Ga2Al8P4Sb5As (C2); B3LYP; theoretical band gap: 1.9 eV
TiCu4 (Pnma), (100) surface, 6.7 Å film; HISS; theoretical band gap: 0.0 eV
tetragonal Co8Mo (I4/mmm, #139); HISS; theoretical band gap: 0.0 eV
trigonal P2Pt2SrY (P-3m1, #164), (11-20) facet, 6.1 Å slab; r2SCAN meta-GGA; theoretical band gap: 0.0 eV
orthorhombic Ag3Au2 (Fdd2, #43); DFT (PBEsol); theoretical band gap: 0.0 eV
monoclinic CaLa4MgS3Se3 (P2/m, #10); DFT (PBEsol); theoretical band gap: 0.0 eV
copper(II) orthovanadate (Cu3V2O8), slab cut parallel to the (001) plane, ≈12-Å-thick layer; LDA+U (remark: doubtful); theoretical band gap: 0.6 eV
tetragonal AuCu2Zn (I-4m2, #119), (100) facet, 9.4 Å slab; r2SCAN meta-GGA; theoretical band gap: 0.0 eV
HfVGa, (100) film, about 9 Å thick (on the ordered crystal's own axes), with In for the outermost Ga; HSE06 hybrid DFT; theoretical band gap: 0.0 eV
PbSn4SeTe4 (I4/mmm); DFT (PBEsol); theoretical band gap: 0.0 eV
MgScZr2 (P4mm), (110) surface, 11.1 Å film; r2SCAN meta-GGA; theoretical band gap: 0.0 eV
trigonal CdSe3TeZn3 (P3m1, #156), (11-20) facet, 4.1 Å slab; HSE06 hybrid DFT; theoretical band gap: 3.5 eV
Ru (R-3m); HSE06 hybrid DFT; theoretical band gap: 0.0 eV; vs measured: Ru (hexagonal, P63/mmc): band gap = 0 eV (a metal, no gap)
CaGaRhSr, slab cut parallel to the (11-20) plane, thickness: approx. 11 Å, indexing: ordered cell; HSE06 hybrid DFT; theoretical band gap: 0.0 eV
Hf2NiP (P21/m), (010) surface, 3.6 Å film; DFT-LDA; theoretical band gap: 0.0 eV
cubic GePtSn (F-43m, #216); r2SCAN meta-GGA; theoretical band gap: 0.0 eV